Task: estimate the PBEsol on r²SCAN geometries result for vacancy-assisted cadmium migration in VN (P-6m2) (occupying the V lattice site, associated with a missing V atom) (remark: not checked against measurements; a structure wasn't relaxed in its final electronic state; activation energies built on it missed their lab check).
Answer: migration energy in the (001) plane 2.81 eV, upper bound on the migration barrier for three-dimensional diffusion 3.09 eV and E_saddle,max (solute hops) − E_min (solute–vacancy pair) 1.43 eV